DFT results

Crystal	Space group	Method	Result
Ca4Ag5Sn3	Cm	r²SCAN	resistivity times mean free path along worst axis 97.9 ×10⁻¹⁶ Ω m²
Nb6CoAs2	P-62m	r²SCAN	resistivity times mean free path along worst axis 16.5 ×10⁻¹⁶ Ω m²
Ti2AlSn	I-4m2	r²SCAN	resistivity times mean free path along worst axis 16.6 ×10⁻¹⁶ Ω m²
Fe8Si	I4/mmm	r²SCAN	resistivity times mean free path along worst axis 10.6 ×10⁻¹⁶ Ω m²; spin polarisation of current 55 %
Sr3Pd4In2	C2/m	r²SCAN	resistivity times mean free path along worst axis 37.9 ×10⁻¹⁶ Ω m²
Ba8CuAu3	R-3m	r2SCAN+rVV10	resistivity times mean free path along worst axis 45.6 ×10⁻¹⁶ Ω m²; spin polarisation of current -14 %
ErSi	Pnma	r²SCAN	resistivity times mean free path along worst axis 41.0 ×10⁻¹⁶ Ω m²
TaZnGa2	I-4m2	r²SCAN	resistivity times mean free path along worst axis 16.0 ×10⁻¹⁶ Ω m²
Ru4Ga3Sn	P4/mmm	r²SCAN	resistivity times mean free path along worst axis 8.88 ×10⁻¹⁶ Ω m²
Ir (iridium)	P63/mmc	r²SCAN	resistivity times mean free path along worst axis 4.57 ×10⁻¹⁶ Ω m²
MgRuZn4	Immm	r²SCAN	resistivity times mean free path along worst axis 27.3 ×10⁻¹⁶ Ω m²
TaNb14Zn	P4/mmm	r²SCAN	resistivity times mean free path along worst axis 7.73 ×10⁻¹⁶ Ω m²
ZrRh2	P63/mmc	r²SCAN	resistivity times mean free path along worst axis 23.5 ×10⁻¹⁶ Ω m²
MgPt	P4/mmm	r²SCAN	resistivity times mean free path along worst axis 16.3 ×10⁻¹⁶ Ω m²
Mg2Hf2Pt3	R-3m	r²SCAN	resistivity times mean free path along worst axis 37.9 ×10⁻¹⁶ Ω m²
PdPt3Si2	Pmc21	r²SCAN	resistivity times mean free path along worst axis 53.6 ×10⁻¹⁶ Ω m²
TiNb3In2C2	P3m1	r²SCAN	resistivity times mean free path along worst axis 62.0 ×10⁻¹⁶ Ω m²
Pt3Al2	I4/mmm	r²SCAN	resistivity times mean free path along worst axis 15.6 ×10⁻¹⁶ Ω m²
EuThPd2	P21/m	r²SCAN	resistivity times mean free path along worst axis 28.6 ×10⁻¹⁶ Ω m²
Cu2SbTe	P-6m2	r²SCAN	resistivity times mean free path along worst axis 10.3 ×10⁻¹⁶ Ω m²
Ti5MnGa2	I4/mmm	r²SCAN	resistivity times mean free path along worst axis 29.6 ×10⁻¹⁶ Ω m²; spin polarisation of current 22 %
Mn2FeRuN4	P1	r²SCAN	resistivity times mean free path along worst axis 38.8 ×10⁻¹⁶ Ω m²
CaPdGa4	Pmma	r²SCAN	resistivity times mean free path along worst axis 18.7 ×10⁻¹⁶ Ω m²
SrMn4S8	R-3m	r²SCAN	resistivity times mean free path along worst axis 198 ×10⁻¹⁶ Ω m²; spin polarisation of current 14 %
YScC	P21/m	r2SCAN+rVV10	resistivity times mean free path along worst axis 63.3 ×10⁻¹⁶ Ω m²; spin polarisation of current -10 %
La4Si4I3	C2/m	r2SCAN+rVV10	resistivity times mean free path along worst axis 882 ×10⁻¹⁶ Ω m²
V6Mo5Pt	Immm	r²SCAN	resistivity times mean free path along worst axis 13.8 ×10⁻¹⁶ Ω m²
TiRhSn	P63/mmc	r²SCAN	resistivity times mean free path along worst axis 19.4 ×10⁻¹⁶ Ω m²
Cu8Zn2Si	C2/m	r²SCAN	resistivity times mean free path along worst axis 10.3 ×10⁻¹⁶ Ω m²
Pt2O2F3	C2/c	r²SCAN	resistivity times mean free path along worst axis 452 ×10⁻¹⁶ Ω m²
WMoB2	Pmc21	r²SCAN	resistivity times mean free path along worst axis 14.8 ×10⁻¹⁶ Ω m²
SrMg2IrGa	P4/mmm	r²SCAN	resistivity times mean free path along worst axis 39.0 ×10⁻¹⁶ Ω m²; spin polarisation of current 20 %